We ran DFT-r2SCAN on CaIn8 [No. 139] and found that its interband ε2 (0.5 eV) is 202, its interband ε2 (0.75 eV) is 121, its interband ε2 (1 eV) is 93, its interband ε2 (1.25 eV) is 74, its interband ε2 (1.5 eV) is 51 and its interband ε2 (2 eV) is 22.
We ran DFT-r2SCAN on La2Au3InGe4 [P-4m2] and found that its interband ε2 (3 eV) is 15 and its interband ε2 (5 eV) is 6.4.
We ran DFT-r2SCAN on AgCu4Ge3La2 [No. 115] and found that its interband ε2 (0.5 eV) is 47, its interband ε2 (0.75 eV) is 38, its interband ε2 (1 eV) is 33, its interband ε2 (1.25 eV) is 24, its interband ε2 (1.5 eV) is 22 and its interband ε2 (2 eV) is 14.
When AlCu2GaSc4 [No. 166] is calculated with DFT-r2SCAN, the interband ε2 (3 eV) is 11 and the interband ε2 (5 eV) is 9.5.
When CaPd [No. 63] is calculated with DFT-r2SCAN, the interband ε2 (0.5 eV) is 33, the interband ε2 (0.75 eV) is 38, the interband ε2 (1 eV) is 35, the interband ε2 (1.25 eV) is 28, the interband ε2 (1.5 eV) is 24 and the interband ε2 (2 eV) is 11.
We ran r2SCAN+rVV10 on LaPtSb [No. 186] and found that its interband ε2 (0.5 eV) is 13, its interband ε2 (0.75 eV) is 6.0, its interband ε2 (1 eV) is 4.8, its interband ε2 (1.25 eV) is 36, its interband ε2 (1.5 eV) is 30 and its interband ε2 (2 eV) is 17.
When Bi2LaLi [No. 129] is calculated with r2SCAN+rVV10, the interband ε2 (3 eV) is 16 and the interband ε2 (5 eV) is 7.6.
When Pd5RhTi2 [No. 55] is calculated with DFT-r2SCAN, the interband ε2 (3 eV) is 28 and the interband ε2 (5 eV) is 6.5.
When In4Mg4Sr3 [No. 71] is calculated with DFT-r2SCAN, the interband ε2 (0.5 eV) is 47, the interband ε2 (0.75 eV) is 28, the interband ε2 (1 eV) is 20, the interband ε2 (1.25 eV) is 13, the interband ε2 (1.5 eV) is 20 and the interband ε2 (2 eV) is 29.
When Pd5PtY4 [No. 12] is calculated with DFT-r2SCAN, the interband ε2 (3 eV) is 11 and the interband ε2 (5 eV) is 6.6.
When Ga4In5Sn2 [No. 12] is calculated with DFT-r2SCAN, the interband ε2 (3 eV) is 8.2 and the interband ε2 (5 eV) is 1.9.
When Bi2Nb4Si [No. 140] is calculated with DFT-r2SCAN, the interband ε2 (0.5 eV) is 38, the interband ε2 (0.75 eV) is 30, the interband ε2 (1 eV) is 28, the interband ε2 (1.25 eV) is 24, the interband ε2 (1.5 eV) is 25 and the interband ε2 (2 eV) is 23.
When In3La3Pd2Pt [No. 189] is calculated with DFT-r2SCAN, the interband ε2 (0.5 eV) is 67, the interband ε2 (0.75 eV) is 32, the interband ε2 (1 eV) is 24, the interband ε2 (1.25 eV) is 24, the interband ε2 (1.5 eV) is 24 and the interband ε2 (2 eV) is 17.
We ran DFT-r2SCAN on ScHfZr [I4mm] and found that its interband ε2 (0.5 eV) is 82, its interband ε2 (0.75 eV) is 56, its interband ε2 (1 eV) is 36, its interband ε2 (1.25 eV) is 23, its interband ε2 (1.5 eV) is 18 and its interband ε2 (2 eV) is 15.
When GaIr2SnSr [No. 129] is calculated with DFT-r2SCAN, the interband ε2 (0.5 eV) is 39, the interband ε2 (0.75 eV) is 53, the interband ε2 (1 eV) is 31, the interband ε2 (1.25 eV) is 23, the interband ε2 (1.5 eV) is 24 and the interband ε2 (2 eV) is 18.
We ran DFT-r2SCAN on B3NbSc [No. 63] and found that its interband ε2 (0.5 eV) is 35, its interband ε2 (0.75 eV) is 22, its interband ε2 (1 eV) is 14, its interband ε2 (1.25 eV) is 14, its interband ε2 (1.5 eV) is 14 and its interband ε2 (2 eV) is 16.
When Al4NiPtSr2 [No. 38] is calculated with DFT-r2SCAN, the interband ε2 (0.5 eV) is 62, the interband ε2 (0.75 eV) is 45, the interband ε2 (1 eV) is 25, the interband ε2 (1.25 eV) is 21, the interband ε2 (1.5 eV) is 15 and the interband ε2 (2 eV) is 9.4.
We ran DFT-r2SCAN on CaMg4Sn5 [P4/mmm] and found that its interband ε2 (0.5 eV) is 120, its interband ε2 (0.75 eV) is 52, its interband ε2 (1 eV) is 20, its interband ε2 (1.25 eV) is 11, its interband ε2 (1.5 eV) is 7.1 and its interband ε2 (2 eV) is 5.0.
When IrNPdSr2 [No. 123] is calculated with DFT-r2SCAN, the interband ε2 (0.5 eV) is 26, the interband ε2 (0.75 eV) is 24, the interband ε2 (1 eV) is 22, the interband ε2 (1.25 eV) is 16, the interband ε2 (1.5 eV) is 11 and the interband ε2 (2 eV) is 9.9.
We ran DFT-r2SCAN on SrCaAu2As2 [P-3m1] and found that its interband ε2 (3 eV) is 15 and its interband ε2 (5 eV) is 6.2.
We ran DFT-r2SCAN on CuIn4Pd15 [No. 123] and found that its interband ε2 (0.5 eV) is 121, its interband ε2 (0.75 eV) is 61, its interband ε2 (1 eV) is 30, its interband ε2 (1.25 eV) is 24, its interband ε2 (1.5 eV) is 23 and its interband ε2 (2 eV) is 22.
We ran DFT-r2SCAN on Au2Na3Sn4 [No. 12] and found that its interband ε2 (0.5 eV) is 15, its interband ε2 (0.75 eV) is 12, its interband ε2 (1 eV) is 12, its interband ε2 (1.25 eV) is 15, its interband ε2 (1.5 eV) is 16 and its interband ε2 (2 eV) is 23.
When ThCr2Si2-type As2BaPd2 is calculated with DFT-r2SCAN, the interband ε2 (0.5 eV) is 17, the interband ε2 (0.75 eV) is 13, the interband ε2 (1 eV) is 9.3, the interband ε2 (1.25 eV) is 13, the interband ε2 (1.5 eV) is 15 and the interband ε2 (2 eV) is 13.
When LaMgSn6 [No. 123] is calculated with DFT-r2SCAN, the interband ε2 (0.5 eV) is 174, the interband ε2 (0.75 eV) is 123, the interband ε2 (1 eV) is 85, the interband ε2 (1.25 eV) is 57, the interband ε2 (1.5 eV) is 40 and the interband ε2 (2 eV) is 22.
When NbRuSi [Pnma] is calculated with DFT-r2SCAN, the interband ε2 (0.5 eV) is 37, the interband ε2 (0.75 eV) is 32, the interband ε2 (1 eV) is 38, the interband ε2 (1.25 eV) is 37, the interband ε2 (1.5 eV) is 30 and the interband ε2 (2 eV) is 26.
We ran DFT-r2SCAN on AsBaPd2Sn [No. 139] and found that its interband ε2 (0.5 eV) is 42, its interband ε2 (0.75 eV) is 34, its interband ε2 (1 eV) is 28, its interband ε2 (1.25 eV) is 18, its interband ε2 (1.5 eV) is 13 and its interband ε2 (2 eV) is 12.
We ran DFT-r2SCAN on Ba2MgPd3Sn4 [P-4m2] and found that its interband ε2 (0.5 eV) is 54, its interband ε2 (0.75 eV) is 35, its interband ε2 (1 eV) is 29, its interband ε2 (1.25 eV) is 20, its interband ε2 (1.5 eV) is 16 and its interband ε2 (2 eV) is 9.3.
When CuGa2Pd [No. 123] is calculated with DFT-r2SCAN, the interband ε2 (3 eV) is 8.3 and the interband ε2 (5 eV) is 8.4.
We ran DFT-r2SCAN on Ba2CuZn [No. 38] and found that its interband ε2 (0.5 eV) is 77, its interband ε2 (0.75 eV) is 52, its interband ε2 (1 eV) is 28, its interband ε2 (1.25 eV) is 23, its interband ε2 (1.5 eV) is 18 and its interband ε2 (2 eV) is 7.7.
When CLa4OS2 [No. 10] is calculated with DFT-r2SCAN, the interband ε2 (0.5 eV) is 24, the interband ε2 (0.75 eV) is 14, the interband ε2 (1 eV) is 6.4, the interband ε2 (1.25 eV) is 3.3, the interband ε2 (1.5 eV) is 3.0 and the interband ε2 (2 eV) is 4.0.
When Al3Cu12Ge [No. 123] is calculated with DFT-r2SCAN, the interband ε2 (3 eV) is 10 and the interband ε2 (5 eV) is 6.8.
We ran DFT-r2SCAN on NbRu6Zr5 [No. 71] and found that its interband ε2 (0.5 eV) is 49, its interband ε2 (0.75 eV) is 41, its interband ε2 (1 eV) is 30, its interband ε2 (1.25 eV) is 26, its interband ε2 (1.5 eV) is 25 and its interband ε2 (2 eV) is 24.